Calculated properties

| crystal | symmetry | theory | remark | result |
|---|---|---|---|---|
| BaSrScTaO6 | Cm | DFT-r2SCAN | doubtful | orientationally averaged effective hole mass (harmonic average) 1.788 m_e |
| Hg2SbI2 | P-1, No. 2 | r2SCAN+D3(BJ) | - | orientationally averaged effective hole mass (harmonic average) 0.668 m_e |
| ordered Ga0.2Al0.8P | I-4, No. 82 | DFT-r2SCAN | - | orientationally averaged effective hole mass (harmonic average) 0.338 m_e |
| MgCd3S3Se | Pm | r2SCAN+D3(BJ)-ATM | - | orientationally averaged effective hole mass (harmonic average) 0.451 m_e |
| InBN2 | P-4m2, No. 115 | WC | - | orientationally averaged effective hole mass (harmonic average) 0.289 m_e |
| ZnScTlSSe3 | P1, No. 1 | mBJ | - | orientationally averaged effective hole mass (harmonic average) 0.826 m_e |
| ZnBiS2I | C2/m, No. 12 | mTASK | doubtful | orientationally averaged effective hole mass (harmonic average) 0.854 m_e |
| LaPtBiO6 | P312, No. 149 | DFT-r2SCAN | doubtful | orientationally averaged effective hole mass (harmonic average) 2.016 m_e |
| Hf2GeN4 | I-42d, No. 122 | DFT-r2SCAN | - | orientationally averaged effective hole mass (harmonic average) 0.863 m_e; highest Γ-point phonon frequency of the simulation cell 795.3 cm-1 |
| LiVN2 | I-42d, No. 122 | revTPSS | - | orientationally averaged effective hole mass (harmonic average) 1.396 m_e |
| SrZn4S5 | C2/m, No. 12 | DFT-PBEsol | doubtful | orientationally averaged effective hole mass (harmonic average) 0.612 m_e |
| SnPbSi2O8 | P2/m, No. 10 | DFT-r2SCAN | - | orientationally averaged effective hole mass (harmonic average) 1.494 m_e; G_VRH 116.4 GPa; VRH-averaged elastic modulus E 300.1 GPa; ν_H 0.289; longitudinal sound velocity v_l (polycrystalline) 7.568 km/s; transverse acoustic velocity v_T in polycrystalline form 4.123 km/s |
| BaBi2O6 | P-31m, No. 162 | r2SCAN+D3(BJ) | doubtful | orientationally averaged effective hole mass (harmonic average) 2.381 m_e |
| LaCoH6 | R-3m, No. 166 | DFT (LDA) | doubtful | orientationally averaged effective hole mass (harmonic average) 3.019 m_e |
| Zn2SO | Pm, No. 6 | DFT-r2SCAN | - | orientationally averaged effective hole mass (harmonic average) 0.511 m_e; highest Γ-point phonon frequency of the simulation cell 496.4 cm-1; excess enthalpy over a mechanical mixture of R3m ZnO and R3m ZnS 78.00 meV/atom |
| BeZn3S2Se2 | Cmm2, No. 35 | DFT-r2SCAN | - | orientationally averaged effective hole mass (harmonic average) 0.443 m_e |